Calculated properties

Calculations on FeCaO₃ (No. 11) with r2SCAN+U yield a calculated band gap of 0.33 eV. With r2SCAN, we obtain for L12 GaFe₃ (No. 221) a formation energy of -0.13 eV per atom. Calculations on Hf₂LaRbO₆ (No. 26) with r2SCAN yield a formation energy of -3.53 eV per atom. Calculations on Cd₃K₂CsSb₃ (No. 193) with HSE06 yield a calculated band gap of 0.81 eV.